With SCAN+rVV10, we obtain for a neutral Sr-site vacancy (next to 6 Au and 6 Ga) in Ga₂Au₄Mg₂Sr₃ in P3̄m1, No. 164 (supercell size: 44 atoms, reference: pure elements) (remark: doubtful: it includes the strain energy of another functional's geometry) an energy of formation of 3.60 eV.
With MS1, we obtain for a neutral Ba-site vacancy in ZrBa₆S₈ in Fm3̄m, No. 225 (supercell size: 30 atoms, reference: pure elements) (remark: doubtful: it includes the strain energy of another functional's geometry) an energy of formation of 7.36 eV.
With HSE, we obtain for neutral antisite Ge on the Ni sublattice in Ni₃Pd₃Ge₂Si in P31m, No. 157 (supercell size: 27 atoms, reference: pure elements) (remark: doubtful: it includes the strain energy of another functional's geometry) an energy of formation of 2.59 eV.
Calculations on a neutral Nb-on-Mo antisite in NbMoSe4 in R3m (24-atom cell, from the pure elements) with rVV10 yield an energy of formation of -0.65 eV.